Calculated properties

formula  case  theory  remark  E_ads per F atom vs. gas-phase HF − ½ H2, negative when exothermic [eV]
a layer of atomic F on the Al/Co-terminated CoAl(110) surface  4.4 F atoms/nm²  RPBE on rescaled rev-vdW-DF2 geometries  the same calculation in rev-vdW-DF2 missed its lab check on pure metals  -0.77
layer of atomic F on the (111) facet of Mo  5.8 F/nm²  BEEF-vdW on rescaled rev-vdW-DF2 geometries  the same calculation in rev-vdW-DF2 missed its lab check on pure metals; metastable, as a structure with another adatom moved lies lower  -1.56